With DFT-HSE06, we obtain for rocksalt zinc(II) oxide in Fm3̄m, cubic a calculated Eg (direct) of 3.889 eV. As measured, ZnO (P63mc) has a band gap of 3.2 eV (300 K).
Calculations on orthorhombic Cd3 Pt3 Sn2 in Pmm2, orthorhombic with DFT-PBEsol yield an electronic DOS in a window of about ±0.2 eV centered on the Fermi energy of 0.376 states/eV per atom.